rev-vdW-DF2 gives the reaction CH2N* → CH2* + N* on Al/Ru-terminated RuAl(110) (remark: this method missed its lab check) an activation barrier from the adsorbed reactant of 1.70 eV. RPBE on r2SCAN geometries predicts that Nb on Rh's site in RhAl in Pm-3m (rich limits set by the pure elements or spontaneous vacancies, ignoring other compounds) (remark: not checked against measurements) has a solution energy (Rh-rich, Nb from bulk Nb) of 2.52 eV and a solution energy (Al-rich, Nb from bulk Nb) of 0.94 eV. LC-ωPBE-D3(BJ)/SMD//B3LYP-D4 gives the rupture of the Ge–N linkage of GeF3-NHGe(OH)3, a molecular model of the oxidised germanium nitride surface, by the F⁻ anion in aqueous medium (1 M etchant, 3 more waters treated explicitly, associative channel) (remark: this method missed its lab check) a Gibbs energy of the fourth transition state relative to the separated reactants (Ge-N breaks, 25 °C) of -35.0 kJ/mol and a Gibbs energy of the product complex relative to the separated reactants (25 °C) of -71.0 kJ/mol. r2SCAN+rVV10 gives initially bare anatase TiO2(001), after adsorbing 10.9 HBr per nm² (1.28 nm² cell) (remark: a lower structure may exist; a rebuilt layer, which a real surface needn't reach; the starting surface has a lower form) a highest occupied level of the slab's upper half (relative to vacuum) of -7.03 eV and a lowest unoccupied level of the slab's upper half (relative to vacuum) of -5.35 eV. r2SCAN on HSE06 geometries gives Y on Al's site next to interstitial O in α-Al2O3 in R-3c (charge +2, spin 1, about C1 symmetry, nucleus: O with 3 Al at 1.90 to 2.17 Å, 1 O at 2.08 Å and 1 Y at 2.35 Å, 4.87 Å from the atom with the most spin) a quadrupole coupling eQVzz/h of ¹⁷O of -7.25 MHz and a net spin on the atom (in its Voronoi cell) of 0.511 electrons. rev-vdW-DF2 gives the band of the bend of CH bonded to two C and Pt (mixed with the C-C stretch of CH bonded to two C and Pt; antisymmetric deformation of CH3 bonded to Pt; the highest in wavenumber of 5 such; one mode per cell) at the reacting site after the step Pt(MeCp)Me3 → C9H15Pt* + H* (Pt(MeCp)Me3 dissociates at a C-H bond of the ring's methyl) on Ru(0001), with a quarter layer of O in hcp hollows (2×2) (1.0 nm² cell) (remark: such values missed their lab check in r2SCAN+rVV10; the product may have lower forms) a harmonic wavenumber of 1401 cm-1. B3LYP-D4/C-PCM predicts that the first saddle point for oxidation of the Si-Ge bond of Si(OH)3-Ge(GeH3)3, a cluster model of SiGe, by the HO2⁻ anion in water (3 further explicit waters, etchant at 1 mol/L, multistep oxidation; at this point: Si-O forms) has a Si-Ge distance (bond to the leaving group) of 2.393 Å, a magnitude of the imaginary frequency of 125 cm-1, a Si-O distance (forming bond) of 2.283 Å and an angle between the forming bond and the bond to the leaving group of 77 degrees. r2SCAN predicts that arsenic at a substitutional site adjacent to hydrogen in an interstitial position (As_Ge–H_i) in diamond-cubic germanium in Fd-3m, No. 227 (at the measured lattice, charge 0, C3v symmetry, local vibrational mode: the highest of 2, mainly a stretch of Ge-H) (remark: the cell may be too small) has an isotope shift of the harmonic wavenumber (D in place of the defect's H) of -511.9 cm-1 and a harmonic H/D wavenumber ratio (D in place of the defect's H) of 1.407.